Cu2SiSe2Te [Imm2] by HSE06 => electron effective mass m* 0.26 m_0
Rb<sub>6</sub>OTe<sub>2</sub> [Fm-3m, No. 225] by LDA => electron effective mass m* 0.25 m_0
zinc gallium oxide [Imma, No. 74] by r2SCAN+D4 => electron effective mass m* 0.25 m_0
Ca<sub>6</sub>Te<sub>2</sub>S<sub>3</sub>Se [C2, No. 5] by LDA (remark: doubtful) => electron effective mass m* 0.40 m_0
AgPbBr<sub>3</sub> [Pm, No. 6] by r²SCAN (remark: doubtful) => electron effective mass m* 0.42 m_0
SrCoO6Br [P312] by r²SCAN => electron effective mass m* 1.35 m_0
Li<sub>2</sub>BeSnTe<sub>4</sub> [I-4, No. 82] by r²SCAN => electron effective mass m* 0.49 m_0
Sc<sub>3</sub>BrCl<sub>2</sub>I<sub>6</sub> [Cm, No. 8] by r2SCAN+D3(BJ) => electron effective mass m* 2.80 m_0
KGaH<sub>2</sub> [Cmcm, No. 63] by rSCAN => electron effective mass m* 0.14 m_0
YInGaAlAs4 [Pm] by GGA-PBEsol => electron effective mass m* 0.09 m_0
Ti<sub>3</sub>SO<sub>5</sub> [P31m, No. 157] by HSE06+D3(BJ) (remark: doubtful) => electron effective mass m* 1.69 m_0
ScTaN2O [Pmc21] by HSE06 => electron effective mass m* 0.70 m_0
ordered Ge<sub>2.5</sub>Sn<sub>0.5</sub>N<sub>4</sub> [R-3m, No. 166] by GLLB-SC => electron effective mass m* 0.18 m_0
Cu2ScInW4O16 [C2] by GGA-PBEsol (remark: doubtful) => electron effective mass m* 2.39 m_0
CdZn2HgSe3Te [Cm] by r²SCAN => electron effective mass m* 0.06 m_0
Ga<sub>4</sub>PAs<sub>2</sub>Sb [I-4, No. 82] by r²SCAN => electron effective mass m* 0.07 m_0